Zn₃CaRb₂F₁₂ (space group R3̄m, No. 166) / DFT-r2SCAN / main component V_zz of the EFG tensor at Rb: -0.16 ×10²¹ V/m² / asymmetry parameter η of the Rb EFG tensor: 0.00 / magnitude of C_Q(Rb): 0.527 MHz / highest-frequency Rb NQR line: 0.263 MHz / main component V_zz of the EFG tensor at Ca: 4.77 ×10²¹ V/m² / asymmetry parameter η of the Ca EFG tensor: 0.00
C2H6SeSCl2 (space group P21) / r2SCAN+rVV10 / main component V_zz of the EFG tensor at Se: -92.2 ×10²¹ V/m² / asymmetry parameter η of the Se EFG tensor: 0.22 / main component V_zz of the EFG tensor at S: -17.0 ×10²¹ V/m² / asymmetry parameter η of the S EFG tensor: 0.06 / magnitude of C_Q(S): 28.6 MHz / highest-frequency S NQR line: 14.3 MHz
PtV₆As (space group Pm3̄, No. 200) / DFT-r2SCAN / main component V_zz of the EFG tensor at V: 3.85 ×10²¹ V/m² / asymmetry parameter η of the V EFG tensor: 0.23 / magnitude of C_Q(V): 4.84 MHz / highest-frequency V NQR line: 1.03 MHz / main component V_zz of the EFG tensor at As: 0.50 ×10²¹ V/m² / asymmetry parameter η of the As EFG tensor: 0.48
Zn₆TiSc₂ (space group P6/mmm, No. 191) / DFT-r2SCAN / main component V_zz of the EFG tensor at Sc: -2.66 ×10²¹ V/m² / asymmetry parameter η of the Sc EFG tensor: 0.00 / magnitude of C_Q(Sc): 14.2 MHz / highest-frequency Sc NQR line: 3.04 MHz / main component V_zz of the EFG tensor at Ti: -4.01 ×10²¹ V/m² / asymmetry parameter η of the Ti EFG tensor: 0.00
HfZrBi (space group P4/nmm) / DFT-r2SCAN / main component V_zz of the EFG tensor at Hf: 10.2 ×10²¹ V/m² / asymmetry parameter η of the Hf EFG tensor: 0.00 / magnitude of C_Q(Hf): 833 MHz / highest-frequency Hf NQR line: 179 MHz / main component V_zz of the EFG tensor at Zr: -7.47 ×10²¹ V/m² / asymmetry parameter η of the Zr EFG tensor: 0.00
RbNiC₂N₂Cl (space group I4/mmm, No. 139) / DFT-r2SCAN / main component V_zz of the EFG tensor at Rb: 3.10 ×10²¹ V/m² / asymmetry parameter η of the Rb EFG tensor: 0.00 / magnitude of C_Q(Rb): 10.0 MHz / highest-frequency Rb NQR line: 5.01 MHz / main component V_zz of the EFG tensor at C: -5.51 ×10²¹ V/m² / asymmetry parameter η of the C EFG tensor: 0.09
AlPt₃O₈ (space group R3̄m, No. 166) / r2SCAN+rVV10 / main component V_zz of the EFG tensor at Al: 2.16 ×10²¹ V/m² / asymmetry parameter η of the Al EFG tensor: 0.00 / magnitude of C_Q(Al): 7.65 MHz / highest-frequency Al NQR line: 2.30 MHz
ZnNi₁₂Mn₃ (space group P4/mmm, No. 123) / DFT-r2SCAN / main component V_zz of the EFG tensor at Zn: 0.24 ×10²¹ V/m² / asymmetry parameter η of the Zn EFG tensor: 0.00 / magnitude of C_Q(Zn): 0.718 MHz / highest-frequency Zn NQR line: 0.216 MHz
C₆H₁₈F₄O₂P₂Si (space group P2₁/c, No. 14) / r2SCAN+rVV10 / main component V_zz of the EFG tensor at Si: 2.65 ×10²¹ V/m² / asymmetry parameter η of the Si EFG tensor: 0.16 / main component V_zz of the EFG tensor at P: 4.11 ×10²¹ V/m² / asymmetry parameter η of the P EFG tensor: 0.21 / main component V_zz of the EFG tensor at O: 11.4 ×10²¹ V/m² / asymmetry parameter η of the O EFG tensor: 0.34
Cu₆LuO₈Br (space group Fm3̄m, No. 225) / DFT-r2SCAN / main component V_zz of the EFG tensor at O: -11.4 ×10²¹ V/m² / asymmetry parameter η of the O EFG tensor: 0.29 / magnitude of C_Q(O): 7.08 MHz / highest-frequency O NQR line: 2.09 MHz
ULiNa₂Se₄ (space group Fmmm, No. 69) / DFT-r2SCAN / main component V_zz of the EFG tensor at Li: 0.035 ×10²¹ V/m² / asymmetry parameter η of the Li EFG tensor: 0.47 / magnitude of C_Q(Li): 0.034 MHz / highest-frequency Li NQR line: 0.018 MHz
Ta₄TiSe₈ (space group P6₃/mmc, No. 194) / DFT-r2SCAN / main component V_zz of the EFG tensor at Ti: 4.65 ×10²¹ V/m² / asymmetry parameter η of the Ti EFG tensor: 0.59 / magnitude of C_Q(Ti): 27.8 MHz / highest-frequency Ti NQR line: 5.74 MHz